{"compound": "a-SiO₂ (4.1 OH/nm²)", "system": "Mo(CO)6 adsorbed on a full inhibitor layer of 2,2,6,6-tetramethyl-3,5-heptanedione (enol) (bound by Hthd + OH* → C11H19O2* + H2O; 1.4 per nm²), less one molecule per cell,, 1.45 nm² periodic slab model", "method": "HSE06-D3(BJ)//r2SCAN+rVV10", "remark": "not checked against measurements; one patch of a glass that a learned potential made; the slab has a lower form", "adsorption energy for molecular (undissociated) adsorption, negative if favorable [eV]": -0.92}